Calculated properties

Within PET-OMAD-S (machine-learned potential), ZnSiN2 (I-42d) (+2.4% biaxial strain in the (001) plane, other dimensions held) is found to have an energy difference ΔE with respect to the unstrained lattice of 15.62 meV per atom and an average in-plane stress (σ_xx + σ_yy)/2 (tensile > 0) of 9.684 GPa. GaCuSrBa (#160) was studied in DFT (LDA), where its atomic volume equals 32 Å³ per atom. Within DFT-PBEsol, ZrHf2Mg3O9 (#65) is found to have a formation energy from the elements of -2.7 eV per atom. Al7P2N3Sb2 (#160) was studied in DFT-r2SCAN, where its calculated E_g equals 0.0 eV. Within PET-OMat-S (machine-learned potential), ordered Zn0.4Cd0.6S0.6Te0.4 (#160) is found to have a lowest q = 0 optical phonon frequency ν_opt (minus sign if imaginary) of 25.35 cm-1. CrC2 (#191) (keeping the CrB2 lattice) was studied in HISS, where its total magnetic moment per atom equals 1.1 Bohr magnetons per atom. Within DFT-PBEsol, SrZrF6 (strontium hexafluorozirconate) (#225) (remark: doubtful) is found to have an atomic volume of 22 Å³ per atom. ordered KSn0.5Ge0.5Br3 (#146) (keeping the Ag2SnGeBr6 lattice) was studied in DFT-r2SCAN (remark: doubtful: this method may have relaxed the cell to another structure than the given one; without LO-TO splitting), where its highest Γ-point phonon frequency equals 186 cm-1. PdRuSc2 (#123) was studied in r2SCAN+SOC, where its atomic volume equals 17 Å³ per atom. Ca2Pt3Cu (R-3m) was studied in optB86b-vdW, where its atomic volume equals 18 Å³ per atom. Within DFT-PBEsol, Rb2SF4Br2 (#139) (keeping the Rb2SeF4Br2 lattice) (remark: without LO-TO splitting) is found to have a highest Γ-point phonon frequency of 473 cm-1. ordered In0.5Al0.5P0.5Sb0.5 (#25) (under biaxial strain of -3% in the (001) plane, other dimensions fixed) was studied in DFT (LDA), where its calculated E_g equals 0.3 eV. Within revTPSS, SnInNiPd (#216) is found to have a calculated E_g of 0.0 eV. Within PET-OMAD-S (machine-learned potential), Cu4AgTi (#216) (remark: without LO-TO splitting) is found to have a highest Γ-point phonon frequency of 369 cm-1. BiYNa2Se4 (#10) was studied in MACE-MPA-0 (machine-learned potential), where its K_0 equals 36 GPa. Al4As3Bi (#215) was studied in DFT-r2SCAN, where its Hill-averaged Poisson ratio equals 0.253, its polycrystalline longitudinal elastic wave velocity v_l equals 5.127 km s⁻¹, its shear sound speed (polycrystalline) equals 2.948 km s⁻¹ and its Debye temperature from elastic constants equals 333.6 K.